With PBEsol on HSE06 geometries, we obtain for Ca on Al's site next to Ti on Al's site in wurtzite AlN (space group P63mc) (charge +1, spin 1/2, about C1 symmetry, nucleus: Al with 4 N at 1.86 to 1.94 Å, 1.94 Å from the atom with the most spin) an e²qQ/h of ²⁷Al of 8.10 MHz and a Voronoi spin population of the atom of 0.002 electrons.